First-principles data

We ran DFT-PBEsol on RbMg2BO3Br2 (space group R32) and found that its elastic Debye temperature is 244.0 K.

When Mn3Rh (space group Pm-3m) (+2.25% biaxial strain in the (001) plane, other dimensions held) is calculated with PBEsol+DMFT, the largest lasting moment of a d shell in the paramagnet is 1.619 μB, the largest instantaneous moment of a d shell is 2.588 μB and the mass enhancement of the quasiparticles is 3.421.

When AgHg2BSe4 (space group I-4) is calculated with DFT-PBEsol, the lowest optical phonon at the zone centre (negative if imaginary) is 16.40 cm⁻¹.

When tetragonal YPt5Te (space group P4/mmm, tetragonal) is calculated with DFT (r2SCAN), the volume is 18.4 Å³/atom.